First-principles data

* AgMn4S8 (F-43m): r2SCAN Mn–S nearest-neighbor distance 2.37 Å, Ag–S nearest-neighbor distance 2.41 Å
* Ni2FeGe (F-43m): r2SCAN Ni–Fe nearest-neighbor distance 2.46 Å, Ni–Ge nearest-neighbor distance 2.46 Å, minimum Ni–Ni interatomic distance 2.46 Å
* Sc4RuIr3 (I4/mmm): r2SCAN Sc–Ir nearest-neighbor distance 2.77 Å, Sc–Ru nearest-neighbor distance 2.77 Å
* Cu4ZnSi (Cmcm): r2SCAN minimum Cu–Cu interatomic distance 2.45 Å, Cu–Si nearest-neighbor distance 2.47 Å, Cu–Zn nearest-neighbor distance 2.49 Å
* Ti3Cu2Au2 (I4/mmm): r2SCAN minimum Cu–Cu interatomic distance 2.63 Å, Ti–Cu nearest-neighbor distance 2.64 Å, Cu–Au nearest-neighbor distance 2.71 Å, Ti–Au nearest-neighbor distance 2.73 Å
* WFeNi14 (P4/mmm): r2SCAN minimum Ni–Ni interatomic distance 2.46 Å, Fe–Ni nearest-neighbor distance 2.49 Å, W–Ni nearest-neighbor distance 2.49 Å
* K2Cd2OSe2 (C2/m): r2SCAN+rVV10 Cd–O nearest-neighbor distance 2.11 Å, Cd–Se nearest-neighbor distance 2.66 Å, K–O nearest-neighbor distance 2.82 Å
* RaV12S16 (Cm): r2SCAN V–S nearest-neighbor distance 2.38 Å, Ra–S nearest-neighbor distance 3.20 Å
* RbAcCr2O8 (P-3m1): r2SCAN Cr–O nearest-neighbor distance 1.59 Å, Ac–O nearest-neighbor distance 2.48 Å, Rb–O nearest-neighbor distance 3.05 Å
* Mg2NiGe2 (C2/m): r2SCAN Ni–Ge nearest-neighbor distance 2.33 Å, Mg–Ge nearest-neighbor distance 2.76 Å
* Sc2Ir3Ge (R-3m): r2SCAN Ir–Ge nearest-neighbor distance 2.49 Å, Sc–Ir nearest-neighbor distance 2.87 Å
* ZrVAl (Imma): r2SCAN minimum V–V interatomic distance 2.63 Å, V–Al nearest-neighbor distance 2.67 Å, Zr–V nearest-neighbor distance 3.07 Å
* LaPtZn2Ga (Imm2): r2SCAN Pt–Zn nearest-neighbor distance 2.51 Å, Pt–Ga nearest-neighbor distance 2.55 Å, minimum Zn–Zn interatomic distance 2.55 Å, La–Pt nearest-neighbor distance 3.27 Å
* C13H9N3O (Cc): r2SCAN+rVV10 H–O nearest-neighbor distance 0.99 Å, C–H nearest-neighbor distance 1.08 Å, C–N nearest-neighbor distance 1.16 Å, minimum N–N interatomic distance 1.27 Å, C–O nearest-neighbor distance 1.34 Å, minimum C–C interatomic distance 1.37 Å
* YCuSi2 (P21/m): r2SCAN Cu–Si nearest-neighbor distance 2.29 Å, Y–Si nearest-neighbor distance 3.01 Å
* Mg5PdIn4 (P4/mmm): r2SCAN Mg–Pd nearest-neighbor distance 2.74 Å, Mg–In nearest-neighbor distance 3.14 Å
* Pd8GaAl2 (Immm): r2SCAN Pd–Al nearest-neighbor distance 2.57 Å, Pd–Ga nearest-neighbor distance 2.61 Å
* TiRh5As (P4/mmm): r2SCAN Rh–As nearest-neighbor distance 2.46 Å, minimum Rh–Rh interatomic distance 2.70 Å, Ti–Rh nearest-neighbor distance 2.70 Å
* Sc3Ir2Au (P4/mmm): r2SCAN Sc–Ir nearest-neighbor distance 2.77 Å, Sc–Au nearest-neighbor distance 2.94 Å
* MgVN2 (P2/c): r2SCAN V–N nearest-neighbor distance 1.88 Å, Mg–N nearest-neighbor distance 2.16 Å
* Y3BiP2 (P-3m1): r2SCAN+rVV10 Y–P nearest-neighbor distance 2.82 Å, Y–Bi nearest-neighbor distance 3.12 Å
* SnTaTe2 (P-6m2): r2SCAN+rVV10 Ta–Te nearest-neighbor distance 2.77 Å, Sn–Te nearest-neighbor distance 3.14 Å
* Ca2NbPt3Si4 (P-4m2): r2SCAN Pt–Si nearest-neighbor distance 2.43 Å, Nb–Si nearest-neighbor distance 2.56 Å, Ca–Si nearest-neighbor distance 3.15 Å
* Rb2ScInTe4 (I-42m): r2SCAN+rVV10 In–Te nearest-neighbor distance 2.82 Å, Sc–Te nearest-neighbor distance 2.82 Å, minimum Rb–Rb interatomic distance 3.64 Å